Calculated properties

Crystal	Space group	Functional	Remark	Energy of mixing from Ir3Al4 and Rh3Al4 in the R-3m structure [meV/atom]
Ir3Rh3Al8	Pm	LDA	doubtful: it includes the strain energy of another functional's geometry	10.87